Within rev-vdW-DF2, Ti(NH2)F2 on the mixed nitrogen/titanium-terminated TiN (100) surface is found to have a max. N-H bond length (adsorbate) of 1.03 angstrom.
Mo/N-terminated β-Mo2N(001) with adsorbed Mo(NH3)(PF3) was studied in rev-vdW-DF2 (remark: some starts fell apart, so it may be short-lived), where its max. N-H bond length (adsorbate) equals 1.03 angstrom.